DFT results

Within DFT-PBEsol, an ultrathin sheet of MoSSe (uniaxial strain ε_yy = +1.5%, y in-plane and ⊥ shortest lattice vector) is found to have a calculated band-gap energy of 1.63 eV.

ordered Ge0.5Si0.5O2 in C2, No. 5 (ε_[001] = -3%, uniaxial) was studied in DFT-PBE, where its calculated band-gap energy equals 4.31 eV.

Ti3SiO8 in R-3, No. 148 was studied in DFT-HSE06, where its calculated E_g^dir equals 3.584 eV.

Within DFT-PBE, Si7C in P-43m, No. 215 (ε_[001] = +2%, uniaxial) is found to have a DOS near E_F (about ±0.2 eV) of 0.051 states/eV per atom, a ΔE vs. the undeformed cell of 3.073 meV per atom and an applied uniaxial stress (σ > 0 for tension) of 2.888 GPa.

Within DFT-r2SCAN, Ti3NbSi2Ge2 in Pmm2, No. 25 (+0.8% (001) biaxial strain) is found to have a maximum distance from Si to its first-shell neighbors of 2.962 Å and a strain along the (001) plane normal of -0.657 %.

Within DFT-PBE, SiO2 in P6422, No. 181 is found to have a calculated band-gap energy of 5.56 eV. When SiO2 (phase not stated) is measured, the band gap is 9.0 eV (indirect).

Within DFT (LDA), VC in Fm-3m, No. 225 (cell parameters taken from TaC) is found to have a DOS near E_F (about ±0.2 eV) of 0.770 states/eV per atom, a mean carrier speed at the Fermi energy of 3.677 10⁵ m/s and a largest local spin magnetic moment μ_spin of 0.000 Bohr magnetons.

Within DFT-PBEsol, CdPtLa2Ge2 in P-6m2, No. 187 (remark: doubtful) is found to have a DOS near E_F (about ±0.2 eV) of 0.419 states/eV per atom.

ordered In1.5Ga0.5O3 in R3, No. 146 (+1.2% (0001) biaxial strain) was studied in DFT-PBE, where its volume per atom equals 12.5 A^3/atom.

Within DFT-PBE, WZrNbN3 in I4mm, No. 107 is found to have a DOS near E_F (about ±0.4 eV) of 0.492 states/eV per atom.

NiAg in P63/mmc was studied in DFT-PBEsol, where its volume per atom equals 13.6 A^3/atom.

AgNaBr2 in P4/mmm, No. 123 was studied in HSE06@PBE, where its calculated E_g^dir equals 3.816 eV.